First-principles data

With SevenNet-l3i5 (machine-learned potential), we obtain for monoclinic Ga2PbO4 (space group Cc) an energy of formation of -1.67 eV/atom.

With r²SCAN, we obtain for hexagonal Mo2Zr3Si3 (space group P63/mcm) an energy of formation of -0.75 eV/atom.

With HSE06@PBE, we obtain for HfSn3O8 (space group I-42m) (at 10 GPa) a computed smallest direct gap of 4.031 eV.

Calculations on tetragonal GaTh2H4 (space group I4/mcm) with GGA-PBEsol yield a bulk modulus of 108 GPa.